LAK on r²SCAN geometries predicts that an O atom (bonded to 3 In, 1 Ga and 1 Zn; 3.86 Å from the defect) at an O vacancy (charge 0; the missing O was bonded to 1 In, 1 Ga and 2 Zn; nearest metals Zn at 1.5 Å, Ga at 2.0 Å, Zn at 2.3 Å, In at 2.9 Å and Ga at 3.3 Å) in amorphous InGaZnO4 (a-InGaZnO4) (remark: such values missed their lab check; a learned potential made the glass) has a ¹⁷O quadrupole coupling C_Q (eQV_zz/h) of 1.67 MHz.